| Compound | Symmetry | System | Functional | Remark | Result |
|---|---|---|---|---|---|
| zinc blende cadmium(II) sulfide | F-43m, no. 216 | Mo dopant on a Cd site (Mo_Cd) | DD-RSH-CAM | - | highest stable charge state 2 e; lowest thermodynamically stable charge state 0.00 e |
| zinc blende GeSi | - | Sb dopant on a Si site (Sb_Si) | r2SCAN with HSE06 band edges | a further charge may be stable; this method missed its lab check | highest stable charge state 1 e; lowest thermodynamically stable charge state 0.00 e |
| 3R-molybdenum(IV) sulfide | - | Sn dopant on a S site (Sn_S), at the 3a Wyckoff position with 3 Mo nearest neighbours, average distance 2.40 Å | DD-RSH-CAM | a charge may not be stable | highest stable charge state 1 e |
| 4H-carborundum | P6_3mc, no. 186 | In dopant on a C site (In_C), at the 2b Wyckoff position with 4 Si nearest neighbours, average distance 1.88 Å | HSE06 | a charge may not be stable; not checked against measurements | highest stable charge state 4 e |